We ran r2SCAN on HSE06 geometries on the Si_Ga–Ti_Ga pair in beta-Ga₂O₃ (C2/m) (charge +1, spin 1/2, on the Ga site with 4 O at a mean 1.84 Å and the Ga site with 6 O at a mean 2.00 Å, about Cs symmetry, nucleus: O with 2 Ga at 1.82 to 1.93 Å and 1 Ti at 2.00 Å, 2.0 Å from the atom with the most spin, mean of 2 alike) (remark: in a test radical the isotropic part was over 25% off the all-electron value) and found that its ¹⁷O Fermi contact term is 2.36 MHz and its electron–nuclear dipolar coupling constant T for ¹⁷O (A∥ = A_iso + 2T) is -2.02 MHz.
We ran DFT (r2SCAN) on P42/mnm SnO₂ containing 5.7×10²⁰ I atoms/cm³ in place of 1.04% of the O atoms (periodic array of neutral dopants, at the undoped r2SCAN lattice, site symmetry m) (remark: the same calculation in HSE06 missed its lab check; another form is close in energy, and other methods may prefer it) and found that its relative SOC correction to m_opt for the undoped host with rigid bands at the same electron concentration n is 0.0 %.
When a single Ir adatom on Ag(100) is calculated with r2SCAN+rVV10 (remark: this method missed its lab check on barriers; functionals disagree on its spin), the lowest hopping diffusion barrier is 1.077 eV and the adatom–surface atom exchange barrier, Eex is 0.388 eV.
When Ga migration by the vacancy mechanism in VN (P-6m2) (on N's site, paired with a vacancy of N, rich limits set by the pure elements or spontaneous vacancies, ignoring other compounds) is calculated with PBEsol on r2SCAN geometries (remark: the same calculation in r2SCAN missed its lab check; a structure wasn't relaxed in its final electronic state; an upper bound; diffusion in real samples may be far faster), the diffusion activation energy at the equilibrium vacancy concentration under V-rich conditions is 3.87 eV and the diffusion activation energy at the equilibrium vacancy concentration under N-rich conditions is 6.63 eV.
We ran rev-vdW-DF2 on adsorbed SiH₂ on Si-terminated Mo₃Si(110) carrying 4.4 pre-adsorbed Cl per nm² (slab cell with a surface area of 1.35 nm²) and found that its d_min(Si_ads-Si_surf) is 2.34 angstrom, its minimum adsorbate–surface Si–Mo distance is 2.47 angstrom, its minimum adsorbate–surface H–Mo distance is 1.84 angstrom and its r_max(Si–H), adsorbate-internal bonds is 1.70 angstrom.
When the outward B diffusion step at the TiSi(210) surface terminated by Si and Ti (axes b < c < a, 1.0 B atoms/nm², from its most stable site up to 2.15 Å deep to that on the surface) is calculated with BEEF-vdW on rescaled rev-vdW-DF2 geometries (remark: not checked against measurements; run without spin, though it may be magnetic; a host atom moved far off its site; the saddle leads to a state with a displaced host atom), the overall activation barrier Ea (not ZPE-corrected) is 2.09 eV.
We ran r2SCAN+rVV10 on rescaled r2SCAN geometries on diffusion of interstitial boron in orthorhombic Ni₂Si (Pnma) (remark: not checked against measurements; reaching this path from the most stable site may cost more) and found that its classical energy barrier to three-dimensional migration (no ZPE) is 1.03 eV and its 3D diffusion barrier with r2SCAN zero-point correction is 1.00 eV.
We ran rev-vdW-DF2 on r2SCAN+rVV10 geometries on the reaction Si-O + HCl → Si-Cl + H-O of one molecule with one Si-O bond in a-Si₄O₅N₂ (mean value for 3 representative bonds) (remark: the same calculation in r2SCAN+rVV10 missed its lab check on reaction energies; a learned potential made the glass; many such bonds gave no path; at some sites the attacked bond doesn't fully break) and found that its product-state energy with the free molecule plus empty glass as the zero of energy (negative = more stable) is 1.30 eV.
We ran ωB97M-V/C-PCM//B3LYP-D4 on Al–N bond oxidation in Al(OH)₂(H₂O)-NH₂ (AlN cluster model) by aqueous H₂O₂ (microsolvated by 3 additional H2O, c(etchant) = 1 mol/L, oxidation in multiple steps) (remark: this method missed its lab check; probably too high, as this functional overestimates saddles with a long O-O bond; includes the metal's uptake of water; the metal may hold too few waters) and found that its ΔG‡ of TS2 measured from the separated reactants at 25 °C (N–O formation with Al–N and O–O scission and H transfer) is 138.2 kJ/mol.
When the La_Hf–v_O pair in hafnon (HfSiO₄) (charge 0, spin 1/2, about Cs symmetry, nucleus: Hf with 7 O at 2.04 to 2.25 Å, 3.16 Å from the atom with the most spin) is calculated with DD-PBE0 on HSE06 geometries (remark: this charge is never the stable one; the isotropic part lacks core polarization), the Hf-177 isotropic HFCC is -4.93 MHz and the dipolar ¹⁷⁷Hf hyperfine coupling constant T (A∥ = a_iso + 2T) is 1.99 MHz.
We ran PBEsol at r2SCAN's lattice on Al on Zn's site next to a vacancy of Zn in ZnTe (F-43m) (charge -1, Cs symmetry, local vibrational mode: the 2nd highest of 3) and found that its harmonic wavenumber for a supercell of 64 lattice sites with single-k-point sampling is 282 cm-1.
When Pd on Zn's site in zinc-blende ZnS (F-43m) is calculated with hybrid DFT (HSE06) (remark: less sure for a partly filled d or f shell; the host's gap may be too narrow), the ε(+/0) − Ev is 0.48 eV, the Ec − ε(+/0) is 2.90 eV, the ε(0/-) − Ev is 1.65 eV and the Ec − ε(0/-) is 1.72 eV.